First-principles data

| Formula | Space group | System | Functional | Result |
|---|---|---|---|---|
| Zr2Ir | I4/mcm | (101) surface, 6.4 Å film | DFT-r2SCAN | mean nearest-neighbour (NN) spacing 2.665 angstrom; distance between the top and bottom atomic planes of the slab 4.787 angstrom; shortest nearest-neighbor distance 2.625 angstrom |
| monoclinic Ga3SeS2 | C2/m | atomically thin sheet, 2 layers | PBE+D3(BJ) | mean nearest-neighbour (NN) spacing 2.368 angstrom; out-of-plane distance between the outermost atoms 12.73 angstrom; average interlayer spacing 7.804 angstrom |
| trigonal Zn2SeS | P3m1 | (11-20) slab, 9.7 Å film | DFT-r2SCAN | mean nearest-neighbour (NN) spacing 2.333 angstrom; distance between the top and bottom atomic planes of the slab 8.338 angstrom; shortest nearest-neighbor distance 2.234 angstrom |
| orthorhombic TiSe | Pnma | (0 1 0) slab, 5.1 Å film | DFT-PBEsol | mean nearest-neighbour (NN) spacing 2.470 angstrom; distance between the top and bottom atomic planes of the slab 3.903 angstrom; shortest nearest-neighbor distance 2.432 angstrom |
| trigonal Ga2TeSe | P3m1 | atomically thin sheet, 2 layers | PBE+D3(BJ) | mean nearest-neighbour (NN) spacing 2.518 angstrom; out-of-plane distance between the outermost atoms 12.88 angstrom; average interlayer spacing 7.848 angstrom |
| monoclinic TiTa2Nb2N5 | C2/m | (1 0 0) slab, 6.9 Å film | DFT-PBEsol | mean nearest-neighbour (NN) spacing 2.064 angstrom; distance between the top and bottom atomic planes of the slab 6.233 angstrom; shortest nearest-neighbor distance 1.972 angstrom |
| monoclinic KVSe2 | C2/c | (0 0 1) slab, 5.2 Å film | DFT-PBEsol | mean nearest-neighbour (NN) spacing 2.531 angstrom; distance between the top and bottom atomic planes of the slab 3.383 angstrom; shortest nearest-neighbor distance 2.255 angstrom |
| Hf3CN2 | P-3m1 | (10-10) surface, 11.2 Å film | DFT-PBE | mean nearest-neighbour (NN) spacing 2.176 angstrom; distance between the top and bottom atomic planes of the slab 9.927 angstrom; shortest nearest-neighbor distance 2.019 angstrom |